DFT results

compound & space group & case & functional & remark & result \\
\hline
WCl_ads + H_ads -> W_ads + HCl_ads on t-WSi$_{2}$(112) (Si-terminated) & - & - & optB88-vdW//rev-vdW-DF2 & the same calculation in rev-vdW-DF2 missed its lab check; only an estimate, as no saddle converged & activation barrier from the separately adsorbed reactants 2.83 eV \\
anatase TiO$_{2}$ & - & Si$_\text{O}$ center & r2SCAN with HSE06 band edges + a hydrogenic model with r2SCAN's band mass & the host's gap is unsure & transition level above valence band (+3/+2) 3.59 eV; transition level below conduction band (+3/+2) 0.04 eV; transition level above valence band (+2/+1) 3.62 eV; transition level below conduction band (+2/+1) 0.02 eV; transition level above valence band (+1/0) 3.63 eV; transition level below conduction band (+1/0) 0.00 eV \\
Rh & Fm-3m & free-standing 1.75 nm thick (110) film, 13 atomic layers, 300 K, current along [001] & PBEsol + non-self-consistent spin-orbit coupling on rescaled r2SCAN geometries & not checked against measurements; functionals differ widely on its moments & ballistic conductance per width 28.8 G₀/nm; ballistic conductance per cross-sectional area 1.28 ×10¹⁵ S/m²; ratio to the bulk's ballistic conductance per area 0.547; ratio to the bulk's conductivity (at the same constant relaxation time) 0.322 \\
reaction CoCp(CO)2* → Co(cyclo[CCHCHCHCH])(CO)2* + H* on Si-terminated CoSi2(111) & - & - & r2SCAN+rVV10//rev-vdW-DF2 & this method puts whole depositions too far uphill & reaction energy (each species adsorbed separately) -0.16 eV \\
H interstitial in low-density amorphous InGaZnO$_{4}$ (5.24 g/cm³) & - & site-averaged & HISS & a learned potential made the glass; not checked against measurements; some of its traps are shallow in r2SCAN, and may ionise in a larger cell & transition level below conduction band (+1/-1) -0.16 eV; transition level below conduction band (+1/-1, after any downhill hop at each charge) -0.16 eV \\
amorphous Al$_{2}$O$_{3}$ surface bearing 7.2 OH groups per nm² & - & reaction O-H* + WF6 → O-WF5* + HF at a full inhibitor layer of bis(dimethylamino)dimethylsilane (bound by SiMe2(NMe2)2 + H* → SiC4H12N* + C2H7N; 1.8 per nm²), less one molecule per cell,, slab cell with a surface area of 1.11 nm² & r2SCAN+rVV10 & one patch of a glass that a learned potential made; the slab has a lower form & Bader charge of the reacting O atom at the transition state -1.29 e; Bader charge of the reacting H atom at the transition state 0.68 e; Bader charge of the reacting W atom at the transition state 3.43 e; Bader charge of the reacting F atom at the transition state -0.70 e \\
amorphous In-Ga-Zn oxide (In:Ga:Zn = 2:1:1) & - & Ga atom (bonded to 5 O; 3.97 Å from the defect) at an O vacancy holding one H (charge -1; as H on metal; the missing O was bonded to 3 In and 1 Zn; nearest metals Ga at 1.6 Å, In at 1.7 Å, In at 2.4 Å, Zn at 3.0 Å and In at 3.6 Å) & r²SCAN & such values missed their lab check; a learned potential made the glass; metals trap two of the electrons, and in HSE06 such forms are almost never as stable as charge +1; the sign means little, as η is near 1 & quadrupole coupling C_Q of ⁷¹Ga -9.4 MHz; field-gradient asymmetry η 0.97 \\
Al(CH$_{3}$CH(CH$_{2}$)CH$_{3}$)I2 fragment on the aluminum-terminated Al$_{3}$Ta(110) surface & - & - & rev-vdW-DF2 & - & zero-point energy change on adsorption -0.01 eV; net Bader charge on the adsorbate -0.87 e; work function change on adsorption (one adsorbate per 1.4 nm²) 0.28 eV; highest harmonic wavenumber of the adsorbate 2988 cm-1 \\
*MoOCl$_{4}$ → *MoCl$_{4}$ + *O over Mo(110) & - & - & rev-vdW-DF2 & the saddle has no imaginary mode on a rigid slab; it probably has a faster way to split; further bonds break past the saddle & Mo-O distance in the transition state (breaking bond) 2.56 Å; net Bader charge on the adsorbate in the transition state -2.34 e; zero-point correction to the forward barrier -0.01 eV \\
inward diffusion of H at the Al/Sc-terminated Al3Sc(111) surface & - & 1.1 H atoms/nm², from its most stable site on the surface to that up to 2.15 Å deep, no tunneling & rev-vdW-DF2 + harmonic transition-state theory & not checked against measurements & log10 of the rate constant in s⁻¹ (200 °C) 6.6; log10 of the rate constant in s⁻¹ (300 °C) 7.8; log10 of the rate constant in s⁻¹ (400 °C) 8.7 \\
2H-MoSe$_{2}$ & - & H$_\text{i}$ center & HSE06 & a charge may not be stable; not checked against measurements & transition level above valence band (0/-1) 1.41 eV; transition level below conduction band (0/-1) 0.00 eV \\
aqueous scission of the silicon–oxygen bond in Si(OH)$_{3}$-OSi(OH)$_{3}$ (a molecular model for SiO$_{2}$) by HF in the presence of H$_{3}$O⁺ & - & 3 additional explicit water molecules, 1 M preassociated etchant, associative pathway & ωB97M-V/SMD//B3LYP-D4 & this method missed its lab check; the change with temperature is unreliable & Gibbs energy barrier at 80 °C (largest rise from the reactants or any minimum reached first) 70.4 kJ/mol; log10 of the Eyring rate per bond in s⁻¹ (80 °C, 1 mol/L of preassociated etchant) 2.5 \\